Relaxed structures from a DFT study of a Ge dangling bond (backed by two Si and one Ge) near the interface of SiO2 on relaxed Si0.5Ge0.5(001)

They can include metastable forms and reference structures, such as a clean host or a free molecule. Learned potentials proposed many of the starting structures, and made any amorphous part.

A reaction's end (Ge47H6O72Si89), relaxed in r2SCAN:
214
Lattice="11.1006 0 0 0 11.1006 0 0.0499 0.6202 30.3851" pbc="T T T"
O 10.679 5.471 0.218
O 3.445 0.139 0.337
O 10.925 0.448 0.324
Ge 1.989 7.586 0.425
H 3.833 8.748 0.527
Ge 6.662 1.138 0.572
Si 4.704 4.815 0.698
Si 6.595 6.363 0.728
O 4.8 9.21 0.685
Si 0.895 1.587 0.817
Si 9.954 10.31 0.802
Si 9.569 4.524 0.921
Si 2.663 0.45 1.809
Si 2.827 5.776 1.838
Si 5.781 8.281 1.843
Ge 5.642 2.963 1.915
Ge 0.181 8.585 1.853
Si 8.26 0.152 2.079
Ge 10.917 3.08 2.185
Si 8.207 5.747 2.3
Ge 4.127 1.64 3.293
Si 1.465 4.411 3.31
Ge 4.215 7.102 3.3
Ge 9.767 7.251 3.324
Si 6.96 9.776 3.323
Si 1.543 9.935 3.264
Ge 9.593 1.569 3.508
Si 6.984 4.206 3.522
Ge 0.06 0.13 4.708
Ge 5.517 0.121 4.655
Si 2.782 3.023 4.72
Ge 0.038 5.758 4.704
Si 2.862 8.563 4.683
Ge 5.546 5.658 4.772
Si 8.376 8.541 4.765
Si 8.331 2.95 4.936
Ge 1.442 1.581 6.104
Ge 7.011 7.092 6.117
Ge 1.464 7.16 6.089
Si 4.162 9.897 6.118
Si 9.73 9.906 6.137
Ge 6.929 1.493 6.163
Si 4.122 4.34 6.161
Si 9.751 4.381 6.152
Si 2.795 0.153 7.499
Ge 0.049 2.995 7.515
Ge 5.544 2.962 7.53
Si 2.773 5.723 7.51
Si 8.36 5.703 7.529
Ge 0.04 8.541 7.518
Ge 5.592 8.541 7.489
Si 8.353 11.236 7.525
Ge 4.139 1.552 8.92
Ge 9.719 1.569 8.89
Si 6.994 4.327 8.899
Si 1.44 4.353 8.908
Ge 4.161 7.125 8.876
Ge 9.712 7.118 8.909
Si 1.45 9.901 8.912
Si 6.993 9.887 8.902
Si 2.798 2.992 10.286
Si 8.367 2.972 10.278
Ge 5.566 5.7 10.267
Ge 11.112 5.682 10.294
Si 2.811 8.522 10.286
Si 8.332 8.53 10.278
Ge 0.038 11.263 10.301
Ge 5.591 11.254 10.297
Si 9.693 9.885 11.641
Ge 1.457 1.602 11.702
Ge 7.017 1.587 11.693
Si 4.157 4.346 11.665
Si 9.707 4.316 11.686
Ge 1.447 7.082 11.668
Ge 6.97 7.118 11.671
Si 4.181 9.881 11.665
Si 8.327 5.683 13.027
Ge 11.078 8.489 12.99
Si 2.854 11.265 13.032
Ge 0.037 3.009 13.118
Ge 5.608 3.053 13.055
Si 2.781 5.648 13.081
Ge 5.548 8.513 13.09
Si 8.378 11.246 13.059
Si 1.398 9.886 14.272
Ge 4.27 1.579 14.421
Ge 9.716 7.015 14.415
Si 7.038 9.852 14.421
Ge 9.714 1.578 14.476
Si 6.951 4.454 14.498
Ge 4.083 7.088 14.467
Si 1.458 4.323 14.569
Si 2.63 8.518 15.725
Si 8.325 3.041 15.793
Si 8.397 8.474 15.78
Ge 0.088 11.217 15.779
Ge 5.729 11.248 15.823
Si 2.827 2.855 15.885
Ge 5.534 5.838 15.95
Ge 0.057 5.75 15.967
Ge 3.76 10.248 16.858
Si 2.019 0.835 16.98
Si 10.198 9.42 16.978
Si 0.841 7.763 17.101
Si 7.155 1.575 17.165
Si 4.239 4.245 17.206
Ge 9.811 4.165 17.317
Si 6.954 7.331 17.267
H 10.796 3.087 17.793
O 8.402 0.963 18.082
O 7.631 6.223 18.24
O 3.293 5.081 18.306
O 6.368 8.483 18.299
H 3.939 9.858 18.317
Si 5.493 2.626 18.403
O 9.809 9.87 18.523
O 1.846 0.712 18.644
O 4.353 1.514 18.82
O 1.065 7.644 18.75
Si 8.791 5.458 19.06
Si 8.916 11.03 19.215
O 0.871 5.14 19.412
Si 2.368 4.569 19.535
Si 2.912 1.529 19.556
O 2.263 2.989 19.563
O 9.843 6.583 19.6
O 6.114 3.152 19.806
Si 0.347 6.626 19.786
Si 6.535 9.132 19.776
O 7.568 10.368 19.828
O 5.088 9.656 20.32
O 9.818 0.685 20.35
O 8.09 4.773 20.361
Si 6.631 4.257 20.845
O 7.063 8.019 20.847
O 5.543 5.453 20.876
O 2.96 5.008 20.962
O 3.831 7.457 21.015
O 3.157 1.049 21.066
O 0.739 6.954 21.31
Si 4.141 5.946 21.496
Si 4.274 8.924 21.525
Si 10.395 11.401 21.826
O 2.972 9.741 21.999
O 10.001 9.847 22
O 0.895 11.487 22.075
Si 2.491 11.276 22.243
O 6.741 3.523 22.269
Si 6.821 8.018 22.453
O 5.363 8.698 22.73
O 9.668 1.21 22.946
Si 0.453 6.696 22.874
O 6.919 6.503 22.99
O 4.122 5.843 23.106
O 7.935 8.863 23.234
O 10.986 5.228 23.256
O 10.341 7.641 23.319
Si 9.532 9.01 23.287
O 3.055 0.606 23.697
O 1.809 6.959 23.715
Si 6.423 3.121 23.794
O 5.076 2.254 23.942
Si 9.186 1.9 24.327
O 7.604 2.166 24.306
Si 3.163 6.318 24.324
O 9.962 3.279 24.533
Si 7.121 5.922 24.492
O 6.333 4.509 24.643
Si 10.116 4.868 24.581
O 9.865 9.736 24.65
O 8.689 5.623 24.672
Si 3.987 1.391 24.765
O 3.922 7.455 25.183
O 2.887 5.038 25.254
O 6.544 7.055 25.512
O 9.476 0.99 25.625
O 3.044 2.433 25.553
O 10.925 5.29 25.912
Si 10.123 10.65 25.91
O 4.685 11.516 25.878
O 0.627 10.77 26.089
Si 5.159 7.561 26.221
Si 3.196 3.854 26.295
O 5.184 9.093 26.77
O 4.647 3.974 27.003
Si 4.464 10.506 27.141
O 9.478 9.966 27.227
O 4.924 6.541 27.445
O 2.871 10.37 27.368
O 2.162 3.924 27.509
Si 10.664 5.209 27.503
Si 1.399 11.001 27.489
O 1.342 1.469 27.811
O 9.156 5.721 27.833
O 10.805 3.662 28.03
Si 5.204 5.069 28.053
O 6.779 4.74 28.207
O 0.652 6.173 28.222
Si 1.153 2.979 28.32
O 0.587 10.207 28.637
O 5.027 11.043 28.603
Si 10.155 9.649 28.66
Si 8.007 5.486 28.94
O 10.254 8.099 29.032
H 4.998 8.144 29.146
H 4.283 8.094 29.341
O 4.484 5.003 29.503
Si 0.35 7.094 29.544
O 7.398 6.859 29.614
H 7.363 2.225 29.658
O 9.294 10.402 29.802
O 1.501 3.009 29.891
O 8.628 4.545 30.122
Si 4.949 11.349 30.208

A reaction's end (Ge47H6O72Si89), relaxed in r2SCAN:
214
Lattice="11.1006 0 0 0 11.1006 0 0.0499 0.6202 30.3851" pbc="T T T"
Ge 1.776 7.909 0.101
O 10.549 5.579 0.168
O 10.935 0.402 0.327
O 3.54 11.022 0.427
Ge 6.662 1.19 0.529
O 5.412 9.278 0.493
Si 4.757 4.759 0.711
Si 6.625 6.317 0.749
Si 0.955 1.499 0.803
Si 9.901 10.323 0.83
Si 9.578 4.503 0.901
H 2.03 6.254 0.903
Si 5.87 8.325 1.74
Si 2.707 0.341 1.813
Ge 5.655 2.926 1.943
Ge 0.091 8.587 1.855
Si 2.943 5.621 1.988
Si 8.218 0.193 2.074
Ge 10.971 3.048 2.123
Si 8.218 5.671 2.316
Ge 4.224 7.227 3.233
Ge 4.127 1.591 3.296
Ge 9.743 7.208 3.332
Si 6.994 9.752 3.334
Si 1.502 9.906 3.271
Si 1.446 4.346 3.366
Ge 9.591 1.592 3.481
Si 6.953 4.193 3.55
Ge 0.039 0.134 4.698
Si 2.799 2.975 4.745
Ge 0.029 5.743 4.722
Ge 5.509 5.693 4.733
Si 2.829 8.561 4.694
Ge 5.53 11.186 4.658
Si 8.39 8.532 4.781
Si 8.324 2.943 4.942
Ge 1.428 1.557 6.116
Ge 1.462 7.14 6.101
Ge 6.994 7.09 6.108
Si 4.152 9.888 6.121
Si 9.737 9.898 6.144
Ge 6.931 1.471 6.162
Si 4.123 4.344 6.151
Si 9.738 4.367 6.166
Ge 0.041 2.982 7.524
Ge 5.551 2.959 7.518
Si 2.769 5.705 7.518
Si 8.342 5.697 7.527
Ge 0.043 8.533 7.524
Ge 5.579 8.53 7.493
Si 2.789 11.241 7.508
Si 8.349 11.219 7.532
Ge 4.135 1.554 8.914
Ge 9.712 1.553 8.897
Si 1.431 4.341 8.916
Si 6.989 4.317 8.903
Ge 4.156 7.112 8.882
Ge 9.699 7.114 8.907
Si 1.448 9.888 8.923
Si 6.983 9.876 8.907
Si 2.793 2.984 10.291
Si 8.361 2.96 10.284
Ge 5.56 5.688 10.272
Ge 11.098 5.674 10.295
Si 2.808 8.51 10.294
Si 8.322 8.521 10.284
Ge 0.031 11.251 10.308
Ge 5.582 11.251 10.296
Si 9.684 9.875 11.648
Ge 1.451 1.592 11.705
Ge 7.008 1.578 11.698
Si 4.151 4.337 11.673
Si 9.699 4.305 11.692
Ge 1.437 7.071 11.671
Ge 6.963 7.105 11.676
Si 4.175 9.876 11.668
Si 8.314 5.669 13.035
Ge 11.071 8.479 12.995
Si 2.846 11.259 13.036
Ge 0.032 3.001 13.123
Ge 5.601 3.044 13.065
Si 2.772 5.641 13.087
Ge 5.541 8.504 13.09
Si 8.368 11.237 13.066
Si 1.391 9.88 14.274
Ge 4.259 1.575 14.431
Ge 9.709 7 14.415
Si 7.027 9.839 14.424
Ge 9.704 1.573 14.48
Si 6.938 4.445 14.515
Ge 4.074 7.084 14.47
Si 1.454 4.314 14.576
Si 2.623 8.515 15.729
Si 8.319 3.032 15.808
Si 8.386 8.455 15.776
Ge 0.079 11.211 15.778
Ge 5.712 11.235 15.821
Si 2.826 2.858 15.903
Ge 0.05 5.737 15.971
Ge 5.512 5.832 15.966
Ge 3.745 10.246 16.869
Si 2.006 0.838 16.98
Si 10.189 9.404 16.961
Si 0.832 7.753 17.093
Si 7.133 1.558 17.159
Ge 9.81 4.157 17.335
Si 4.22 4.255 17.252
Si 6.951 7.31 17.271
H 10.801 3.085 17.812
O 8.369 0.923 18.072
O 7.618 6.193 18.241
O 6.375 8.465 18.303
H 3.931 9.862 18.33
Si 5.493 2.625 18.419
O 3.261 5.068 18.361
O 9.794 9.837 18.508
O 1.821 0.728 18.642
O 1.053 7.651 18.743
O 4.32 1.546 18.826
Si 8.789 5.455 19.074
Si 8.908 11 19.201
O 0.855 5.181 19.518
Si 2.881 1.54 19.564
O 2.213 2.993 19.621
Si 2.341 4.574 19.604
O 9.821 6.605 19.598
O 6.179 3.085 19.817
Si 0.321 6.681 19.814
Si 6.545 9.095 19.788
O 7.578 10.331 19.849
O 9.838 0.669 20.302
O 5.098 9.613 20.333
O 8.101 4.765 20.381
O 7.066 7.963 20.844
Si 6.658 4.204 20.863
O 5.533 5.367 20.871
O 2.945 4.997 21.032
O 3.149 1.017 21.054
O 3.875 7.41 21.085
O 0.665 7.131 21.321
Si 4.17 5.889 21.548
Si 4.308 8.892 21.561
Si 10.397 11.399 21.785
O 3.007 9.713 22.027
O 9.902 9.881 22.006
O 0.898 11.403 22.047
Si 2.497 11.242 22.234
O 6.776 3.48 22.292
Si 6.835 7.936 22.451
O 5.416 8.69 22.751
O 9.726 1.278 22.872
Si 0.52 6.871 22.905
O 6.84 6.418 22.99
O 10.969 5.436 23.247
O 4.195 5.76 23.159
O 8.004 8.657 23.255
Si 9.535 9.089 23.354
O 1.944 6.987 23.638
O 10.619 7.938 23.561
O 3.047 0.619 23.677
Si 6.475 3.061 23.819
O 5.078 2.276 23.974
Si 9.207 1.973 24.231
O 9.724 3.475 24.228
O 7.596 1.998 24.283
Si 3.21 6.284 24.335
Si 10.072 4.996 24.521
Si 7.135 5.926 24.512
O 9.576 10.008 24.646
O 6.513 4.435 24.7
O 8.732 5.877 24.686
Si 3.98 1.385 24.758
O 2.826 5.021 25.25
O 3.929 7.408 25.237
O 6.518 7.026 25.536
O 9.749 1.265 25.58
O 3.028 2.416 25.552
O 10.893 5.141 25.898
Si 10.11 10.827 25.889
O 4.658 11.483 25.851
O 0.614 10.651 26.053
Si 3.153 3.84 26.289
Si 5.161 7.55 26.273
O 5.18 9.084 26.802
O 4.6 4.006 26.993
Si 4.46 10.505 27.145
O 9.407 10.264 27.235
O 2.861 10.33 27.372
O 2.111 3.878 27.496
Si 10.606 5.117 27.486
O 4.949 6.552 27.525
Si 1.38 10.93 27.456
O 1.269 1.403 27.746
O 9.086 5.608 27.79
O 10.777 3.598 28.076
Si 5.169 5.049 28.085
O 0.541 6.15 28.185
Si 1.129 2.904 28.304
O 6.727 4.662 28.262
Si 10.059 9.713 28.607
O 0.55 10.146 28.621
O 5.024 11.12 28.552
O 10.062 8.119 28.779
Si 7.978 5.414 28.946
H 4.685 7.834 29.206
Si 0.148 7.16 29.415
O 4.436 4.97 29.532
O 7.4 6.797 29.62
H 7.463 2.353 29.709
H 4.219 8.206 29.651
O 9.261 10.39 29.83
O 1.554 2.89 29.856
O 8.638 4.495 30.123
Si 5.062 11.304 30.187

A reaction's end (Ge47H6O72Si89), relaxed in r2SCAN:
214
Lattice="11.1006 0 0 0 11.1006 0 0.0499 0.6202 30.3851" pbc="T T T"
O 10.472 5.536 0.14
H 2.575 8.497 0.117
O 10.939 0.378 0.336
O 3.521 10.997 0.431
Ge 6.632 1.2 0.531
Ge 1.633 7.383 0.544
O 5.384 9.255 0.48
Si 4.694 4.815 0.693
Si 6.613 6.321 0.741
Si 0.949 1.492 0.798
Si 9.901 10.302 0.823
Si 9.531 4.462 0.914
Si 5.867 8.326 1.744
Si 2.698 0.342 1.816
Ge 5.607 2.961 1.921
Si 2.848 5.778 1.876
Ge 0.043 8.589 1.971
Si 8.213 0.194 2.06
Ge 10.974 3.05 2.12
Si 8.191 5.664 2.321
Ge 4.235 7.201 3.24
Ge 4.114 1.604 3.291
Si 1.456 4.407 3.307
Si 6.983 9.764 3.328
Si 1.516 9.915 3.302
Ge 9.701 7.188 3.384
Ge 9.592 1.59 3.471
Si 6.927 4.186 3.55
Ge 0.033 0.143 4.707
Ge 5.522 0.099 4.652
Si 2.78 3.011 4.71
Ge 0.029 5.732 4.726
Ge 5.507 5.694 4.746
Si 2.849 8.552 4.699
Si 8.358 8.542 4.798
Si 8.317 2.939 4.93
Ge 1.426 1.584 6.1
Si 4.11 4.348 6.146
Ge 1.458 7.143 6.098
Ge 6.979 7.094 6.125
Si 4.151 9.897 6.122
Si 9.728 9.901 6.146
Ge 6.926 1.475 6.16
Si 9.728 4.364 6.162
Si 2.783 0.157 7.496
Ge 0.032 2.985 7.523
Ge 5.541 2.965 7.513
Si 2.76 5.709 7.517
Si 8.34 5.702 7.527
Ge 0.038 8.536 7.522
Ge 5.569 8.538 7.501
Si 8.342 11.224 7.533
Ge 4.13 1.559 8.911
Ge 9.705 1.557 8.897
Si 1.423 4.345 8.915
Si 6.982 4.322 8.898
Ge 4.145 7.117 8.883
Ge 9.697 7.117 8.906
Si 1.443 9.9 8.913
Si 6.978 9.88 8.909
Si 2.788 2.989 10.288
Si 8.354 2.966 10.28
Ge 5.554 5.693 10.269
Ge 11.094 5.679 10.295
Si 2.8 8.52 10.289
Si 8.319 8.524 10.282
Ge 0.027 11.255 10.305
Ge 5.577 11.256 10.295
Si 9.681 9.879 11.645
Ge 1.447 1.597 11.702
Ge 7.003 1.584 11.695
Si 4.146 4.342 11.669
Si 9.693 4.31 11.69
Ge 1.432 7.079 11.667
Ge 6.959 7.109 11.673
Si 4.17 9.881 11.665
Si 8.309 5.673 13.033
Ge 11.067 8.484 12.992
Si 2.842 11.264 13.034
Ge 0.028 3.005 13.119
Ge 5.596 3.049 13.061
Si 2.768 5.647 13.082
Ge 5.537 8.508 13.086
Si 8.365 11.243 13.061
Si 1.387 9.885 14.271
Ge 4.256 1.58 14.428
Ge 9.706 7.004 14.411
Si 7.024 9.844 14.419
Ge 9.701 1.577 14.476
Si 6.935 4.449 14.512
Ge 4.071 7.088 14.467
Si 1.452 4.319 14.571
Si 2.62 8.519 15.725
Si 8.316 3.035 15.804
Si 8.384 8.461 15.77
Ge 0.076 11.215 15.775
Ge 5.711 11.239 15.818
Si 2.822 2.863 15.9
Ge 0.048 5.742 15.966
Ge 5.51 5.836 15.961
Ge 3.743 10.25 16.864
Si 2.004 0.842 16.976
Si 10.187 9.407 16.959
Si 0.831 7.756 17.09
Si 7.134 1.561 17.156
Si 4.22 4.258 17.248
Ge 9.809 4.161 17.327
Si 6.948 7.316 17.262
H 10.798 3.09 17.806
O 8.37 0.928 18.071
O 7.62 6.203 18.234
O 6.37 8.472 18.292
H 3.928 9.866 18.325
Si 5.493 2.627 18.414
O 3.264 5.07 18.36
O 9.793 9.84 18.506
O 1.822 0.729 18.639
O 1.054 7.652 18.739
O 4.321 1.547 18.819
Si 8.789 5.462 19.064
Si 8.906 11.002 19.2
O 0.856 5.179 19.508
Si 2.883 1.54 19.56
O 2.214 2.993 19.618
Si 2.341 4.574 19.6
O 9.823 6.608 19.593
O 6.176 3.086 19.813
Si 0.323 6.68 19.808
Si 6.541 9.098 19.778
O 7.575 10.333 19.844
O 9.836 0.668 20.305
O 5.095 9.615 20.325
O 8.1 4.771 20.369
O 7.061 7.962 20.829
Si 6.661 4.205 20.856
O 5.532 5.365 20.871
O 3.155 1.018 21.049
O 2.943 4.997 21.029
O 3.871 7.409 21.073
O 0.671 7.121 21.316
Si 4.168 5.891 21.542
Si 4.304 8.891 21.551
Si 10.401 11.393 21.785
O 3.006 9.713 22.02
O 9.926 9.867 21.997
O 0.903 11.413 22.044
Si 2.501 11.245 22.23
O 6.796 3.481 22.283
Si 6.834 7.937 22.436
O 5.413 8.684 22.74
O 9.72 1.255 22.88
Si 0.524 6.86 22.899
O 6.853 6.42 22.977
O 10.995 5.415 23.247
O 4.193 5.769 23.154
O 7.999 8.672 23.234
Si 9.537 9.078 23.34
O 10.597 7.905 23.548
O 1.944 7.007 23.636
O 3.055 0.618 23.673
Si 6.483 3.063 23.808
O 5.088 2.273 23.946
Si 9.213 1.956 24.24
O 9.761 3.448 24.241
O 7.604 2.008 24.288
Si 3.214 6.306 24.331
Si 10.089 4.977 24.514
Si 7.144 5.922 24.496
O 9.588 9.985 24.638
Si 3.989 1.397 24.744
O 6.508 4.438 24.686
O 8.741 5.849 24.668
O 3.949 7.429 25.221
O 2.821 5.053 25.255
O 3.04 2.444 25.52
O 6.539 7.028 25.521
O 9.736 1.235 25.59
O 4.671 11.511 25.849
O 10.898 5.14 25.898
Si 10.122 10.799 25.884
O 0.629 10.644 26.03
Si 3.16 3.857 26.275
Si 5.185 7.567 26.253
O 5.221 9.103 26.774
O 4.609 4.027 26.971
Si 4.478 10.512 27.128
O 9.437 10.21 27.229
O 2.883 10.303 27.33
Si 1.408 10.919 27.428
O 2.127 3.877 27.491
Si 10.619 5.08 27.482
O 4.961 6.575 27.507
O 1.331 1.398 27.705
O 9.114 5.591 27.819
O 10.789 3.556 28.051
Si 5.176 5.07 28.065
O 6.732 4.676 28.234
O 0.581 6.089 28.192
Si 1.153 2.882 28.284
Si 10.123 9.7 28.601
O 0.585 10.17 28.605
O 5.015 11.119 28.551
O 10.17 8.106 28.79
Si 7.978 5.402 28.952
H 4.274 7.796 29.085
Si 0.164 7.07 29.419
O 4.436 4.996 29.506
O 7.413 6.79 29.623
H 4.35 8.327 29.596
H 7.421 2.331 29.688
O 1.554 2.864 29.842
O 9.294 10.345 29.823
O 8.59 4.456 30.135
Si 5.048 11.297 30.188

A reaction's end (Ge47H6O72Si89), relaxed in r2SCAN:
214
Lattice="11.1006 0 0 0 11.1006 0 0.0499 0.6202 30.3851" pbc="T T T"
O 10.467 5.54 0.14
H 2.576 8.495 0.117
O 10.938 0.377 0.338
O 3.521 10.998 0.431
Ge 6.633 1.2 0.532
Ge 1.632 7.383 0.545
O 5.384 9.255 0.483
Si 4.696 4.815 0.694
Si 6.614 6.322 0.742
Si 0.949 1.49 0.798
Si 9.901 10.301 0.825
Si 9.53 4.463 0.914
Si 5.868 8.326 1.746
Si 2.698 0.341 1.817
Ge 5.609 2.961 1.923
Si 2.848 5.777 1.877
Ge 0.044 8.589 1.973
Si 8.214 0.193 2.062
Ge 10.975 3.051 2.118
Si 8.192 5.663 2.323
Ge 4.235 7.201 3.242
Ge 4.115 1.603 3.291
Si 1.457 4.406 3.308
Si 6.984 9.764 3.33
Si 1.517 9.915 3.304
Ge 9.702 7.186 3.385
Ge 9.593 1.59 3.47
Si 6.928 4.186 3.552
Ge 0.034 0.143 4.707
Ge 5.522 0.098 4.653
Si 2.782 3.01 4.711
Ge 0.03 5.731 4.727
Ge 5.508 5.694 4.747
Si 2.85 8.551 4.7
Si 8.36 8.541 4.799
Si 8.318 2.938 4.931
Ge 1.427 1.584 6.102
Si 4.111 4.347 6.147
Ge 1.459 7.142 6.099
Ge 6.98 7.093 6.126
Si 4.152 9.896 6.123
Si 9.73 9.901 6.148
Ge 6.927 1.474 6.161
Si 9.73 4.363 6.164
Si 2.784 0.156 7.498
Ge 0.033 2.984 7.525
Ge 5.543 2.964 7.514
Si 2.762 5.708 7.519
Si 8.341 5.701 7.528
Ge 0.04 8.535 7.523
Ge 5.571 8.537 7.502
Si 8.343 11.223 7.534
Ge 4.132 1.558 8.912
Ge 9.707 1.556 8.898
Si 1.424 4.344 8.916
Si 6.984 4.321 8.899
Ge 4.147 7.116 8.884
Ge 9.698 7.116 8.907
Si 1.445 9.899 8.914
Si 6.98 9.879 8.911
Si 2.79 2.988 10.289
Si 8.356 2.965 10.281
Ge 5.556 5.692 10.27
Ge 11.095 5.678 10.296
Si 2.801 8.518 10.29
Si 8.321 8.523 10.284
Ge 0.028 11.254 10.307
Ge 5.578 11.255 10.296
Si 9.682 9.878 11.646
Ge 1.448 1.596 11.703
Ge 7.004 1.583 11.697
Si 4.147 4.341 11.67
Si 9.694 4.309 11.691
Ge 1.434 7.078 11.668
Ge 6.96 7.108 11.674
Si 4.171 9.88 11.667
Si 8.311 5.672 13.034
Ge 11.069 8.483 12.994
Si 2.844 11.263 13.035
Ge 0.03 3.004 13.12
Ge 5.598 3.048 13.063
Si 2.77 5.646 13.083
Ge 5.539 8.507 13.087
Si 8.366 11.241 13.063
Si 1.389 9.884 14.272
Ge 4.258 1.579 14.429
Ge 9.708 7.003 14.412
Si 7.025 9.843 14.42
Ge 9.703 1.575 14.477
Si 6.936 4.447 14.514
Ge 4.072 7.087 14.468
Si 1.453 4.318 14.572
Si 2.622 8.518 15.726
Si 8.318 3.034 15.805
Si 8.386 8.46 15.771
Ge 0.078 11.214 15.777
Ge 5.712 11.238 15.819
Si 2.824 2.862 15.902
Ge 0.05 5.74 15.967
Ge 5.51 5.835 15.963
Ge 3.745 10.249 16.866
Si 2.005 0.841 16.978
Si 10.189 9.406 16.96
Si 0.833 7.755 17.09
Si 7.135 1.559 17.158
Ge 9.811 4.16 17.329
Si 4.221 4.257 17.25
Si 6.95 7.314 17.263
H 10.801 3.089 17.808
O 8.37 0.926 18.073
O 7.62 6.199 18.234
O 6.373 8.47 18.294
H 3.93 9.865 18.327
Si 5.495 2.626 18.415
O 3.264 5.067 18.362
O 9.796 9.84 18.507
O 1.823 0.729 18.64
O 1.056 7.651 18.739
O 4.321 1.548 18.821
Si 8.79 5.46 19.065
Si 8.909 11.001 19.202
O 0.856 5.179 19.513
Si 2.884 1.54 19.562
O 2.213 2.992 19.623
Si 2.341 4.573 19.603
O 9.823 6.608 19.591
O 6.182 3.083 19.814
Si 0.323 6.681 19.809
Si 6.545 9.095 19.78
O 7.579 10.33 19.847
O 9.839 0.667 20.305
O 5.099 9.612 20.328
O 8.103 4.77 20.371
O 7.066 7.958 20.831
Si 6.664 4.202 20.858
O 5.533 5.36 20.871
O 2.944 4.997 21.032
O 3.157 1.015 21.05
O 3.877 7.407 21.078
O 0.667 7.127 21.317
Si 4.171 5.888 21.545
Si 4.31 8.889 21.555
Si 10.404 11.393 21.786
O 3.011 9.711 22.024
O 9.919 9.872 22.001
O 0.906 11.405 22.044
Si 2.504 11.242 22.232
O 6.799 3.478 22.284
Si 6.838 7.932 22.438
O 5.42 8.683 22.743
O 9.732 1.263 22.88
Si 0.526 6.865 22.901
O 6.851 6.413 22.978
O 10.99 5.423 23.248
O 4.197 5.763 23.157
O 8.006 8.657 23.238
Si 9.539 9.08 23.345
O 1.95 7.003 23.632
O 10.612 7.919 23.556
O 3.056 0.618 23.675
Si 6.487 3.059 23.809
O 5.091 2.271 23.948
Si 9.218 1.959 24.24
O 9.754 3.455 24.241
O 7.608 2.001 24.287
Si 3.217 6.304 24.331
Si 10.087 4.983 24.516
Si 7.145 5.92 24.499
O 9.578 9.993 24.641
Si 3.991 1.396 24.745
O 6.516 4.433 24.689
O 8.741 5.858 24.673
O 3.949 7.431 25.219
O 2.822 5.054 25.258
O 3.042 2.444 25.519
O 6.537 7.025 25.523
O 9.745 1.242 25.59
O 10.899 5.142 25.898
Si 10.121 10.803 25.885
O 4.672 11.51 25.851
O 0.628 10.639 26.03
Si 3.162 3.857 26.276
Si 5.184 7.567 26.253
O 5.221 9.102 26.776
O 4.61 4.026 26.974
Si 4.478 10.51 27.129
O 9.436 10.217 27.231
O 2.883 10.301 27.33
Si 1.408 10.917 27.427
O 2.128 3.876 27.492
Si 10.62 5.08 27.483
O 4.956 6.574 27.507
O 1.33 1.397 27.699
O 9.115 5.591 27.819
O 10.789 3.555 28.05
Si 5.176 5.07 28.066
O 6.732 4.679 28.234
O 0.581 6.086 28.195
Si 1.153 2.88 28.283
Si 10.123 9.701 28.601
O 0.585 10.172 28.606
O 5.015 11.118 28.552
O 10.172 8.107 28.785
Si 7.978 5.403 28.953
H 4.289 7.792 29.092
Si 0.163 7.071 29.418
O 4.437 4.996 29.507
O 7.414 6.792 29.624
H 4.346 8.323 29.605
H 7.424 2.329 29.69
O 1.553 2.86 29.84
O 9.294 10.342 29.825
O 8.59 4.457 30.135
Si 5.048 11.297 30.189
